* Zr2CN (R-3m): r²SCAN relative width of the superconducting gap distribution on the Fermi surface in r2SCAN, with any spin-orbit coupling correction 31 %, clean-limit λ_L (r2SCAN, SOC-corrected where applicable) 37 nm, ξ_0 (clean limit, r2SCAN + any SOC correction) 354 nm, λ⟨ω²⟩ (r2SCAN, with any SOC correction) 1074 meV², ω_log 38.2 meV
* Nb2BN (Cmcm): r²SCAN relative width of the superconducting gap distribution on the Fermi surface in r2SCAN, with any spin-orbit coupling correction 233 %, clean-limit λ_L (r2SCAN, SOC-corrected where applicable) 52 nm, ξ_clean 149 nm, λ⟨ω²⟩ (r2SCAN, with any SOC correction) 726 meV², Allen-Dynes logarithmic average frequency ω_ln (r2SCAN, any SOC correction included) 24.7 meV
* La5Ru2 (C2/c): r²SCAN relative width of the superconducting gap distribution on the Fermi surface in r2SCAN, with any spin-orbit coupling correction 19 %, clean-limit λ_L (r2SCAN, SOC-corrected where applicable) 137 nm, ξ_0 (clean limit, r2SCAN + any SOC correction) 41 nm, λ⟨ω²⟩ (r2SCAN, with any SOC correction) 63 meV², Allen-Dynes logarithmic average frequency ω_ln (r2SCAN, any SOC correction included) 7.3 meV
* Zr2GeN (P63/mmc): r²SCAN relative width of the superconducting gap distribution on the Fermi surface in r2SCAN, with any spin-orbit coupling correction 65 %, clean-limit λ_L (r2SCAN, SOC-corrected where applicable) 44 nm, ξ_0 (clean limit, r2SCAN + any SOC correction) 165 nm, λ⟨ω²⟩ (r2SCAN, with any SOC correction) 440 meV², Allen-Dynes logarithmic average frequency ω_ln (r2SCAN, any SOC correction included) 16.3 meV